Calculated properties

Q: What does Stillinger-Weber (force field) give for Cd3SSe2 in Cmc21?
A: The mean atomic volume is 26.7 Å³ per atom.

Task: estimate the r2SCAN result for In6As2Se3S in C2, monoclinic.
Answer: mean atomic volume 23.7 Å³ per atom

Task: estimate the HISS result for Pd4Ag3Au in R-3m, rhombohedral.
Answer: mean atomic volume 16.2 Å³ per atom

Task: estimate the r2SCAN result for RbIrF6 in R-3m, rhombohedral.
Answer: mean atomic volume 16.3 Å³ per atom